{"compound": "TiCoSi4", "space_group": "R-3m", "system": "(11-20)-oriented surface, film thickness 9.0 Å", "method": "HSE06", "theoretical bandgap [eV]": 0.00}
{"compound": "Sc2Ga3AlN6", "space_group": "C2/m", "system": "(100)-oriented surface, film thickness 9.1 Å", "method": "r²SCAN", "theoretical bandgap [eV]": 1.51}
{"compound": "CaNi2Ga2", "space_group": "I4/mmm", "system": "(100)-oriented surface, film thickness 8.1 Å", "method": "r²SCAN", "theoretical bandgap [eV]": 0.00}
{"compound": "La4N2SSe2", "space_group": "C2/m", "system": "(010)-oriented surface, film thickness 4.0 Å", "method": "HSE06", "theoretical bandgap [eV]": 2.19}
{"compound": "MgYAu2", "space_group": "P63/mmc", "method": "r2SCAN-L", "theoretical bandgap [eV]": 0.00}
{"compound": "Mg8Ga", "space_group": "I4/mmm", "system": "(001)-oriented surface, film thickness 6.6 Å", "method": "HSE06", "theoretical bandgap [eV]": 0.00}
{"compound": "Ba2SrCaSe4", "space_group": "P2/m", "method": "HSE06", "theoretical bandgap [eV]": 2.80}
{"compound": "BaCa2Au2", "space_group": "Cmc21", "method": "HSE03+SOC", "theoretical bandgap [eV]": 0.00}